PBE run on Co1 Mn1 Ni1 Pd1 (Pmm2, No. 25), (110)-oriented surface, 4.2 Å film finished: calculated band gap = 0.00 eV
r²SCAN+rVV10 run on C1 N1 Ti1 V1 (P4/mmm, No. 123), (110)-oriented surface, 8.3 Å film finished: average DOS within approximately ±0.2 eV of the Fermi level = 0.591 states/eV per atom
r2SCAN run on GeO, sheet finished: electron band mass = 0.64 m_e
r²SCAN+D3(BJ) run on S1 Se1 Zr1 (C2/m, No. 12) (remark: doubtful) finished: hole conductivity effective mass (directional harmonic mean) = 0.436 m_e
MS2 run on In2 Mn1 O4 (Fd-3m, No. 227) finished: maximum spin magnetic moment on a single atom = 4.477 μB
PBEsol run on ordered PbZr0.5Ti0.5O3 (P4mm, No. 99), substitutional N on the O site (N_O) (next to 1 Ti), 4.17% N (remark: doubtful: the moment doesn't fit the electron count, so bands are partly filled on this k-mesh) finished: total magnetization of the cell = 0.854 μB, maximum spin magnetic moment on a single atom = 0.348 μB
LDA run on ordered Ta0.375Nb0.625 (Pmmm, No. 47) finished: E_f = 0.00 eV atom⁻¹
PBE run on ordered Mg0.5Cd0.5S (P3m1, No. 156), (11-20)-oriented surface, 10.2 Å film (remark: doubtful: it includes the strain energy of another functional's geometry) finished: γ_surf = 0.45 J/m2